- CuNiZn2 in P4/mmm: PET-OMat-S (machine-learned potential) cell volume per atom 12.4 Å3/atom
- F2NaO2 in #12: PBEsol calculated density 2.339 g cm⁻³, mean distance to the closest neighbouring atom 1.726 Å, cell length a 5.757 Å, b 3.635 Å, unit-cell edge length c 6.331 Å, β (conventional cell) 94.83 degrees
- trichromium silicide (Cr3Si) in #223, -1.2% equibiaxial strain in (110): PBEsol (remark: without LO-TO splitting) highest phonon wavenumber at q = 0 (without LO–TO splitting) 446 1/cm
- GeSi2 in P-3m1, -0.5% biaxial strain in the (0001) plane: WC cell volume per atom 20.8 Å3/atom